Computed values

Calculations on chalcopyrite CuBS2 with PBEsol, quasi-harmonic to first order yield a PBEsol linear thermal expansion coefficient along the c axis at 300 K of 0.0 10⁻⁶/K.